First-principles data

NiO$_4$Pt [C2/m], two-dimensional (2D) nanosheet, 2 ML by DFT-LDA => electron affinity (EA) 7.11 eV
GeSi2N4 [P21/m], (100) surface, 13.5 Å film by HSE06 hybrid DFT => calculated smallest direct gap 2.774 eV